Simulation summary

Compound; Symmetry; Case; Theory; Remark; Equilibrium activation energy for diffusion by the interstitial mechanism, relative to its most stable site (Ta-rich limit) [eV]; Equilibrium activation energy for diffusion by the interstitial mechanism, relative to its most stable site (N-rich limit) [eV]
tantalum nitride; P6̄m2; solute Cd atoms, chemical potentials bounded by the elemental phases or spontaneous vacancy formation, competing compounds not considered; PBEsol on r2SCAN geometries; "not checked against measurements; a structure wasn't relaxed in its final electronic state; a lower, disordered structure isn't counted; this route is in doubt"; 12.00; 14.67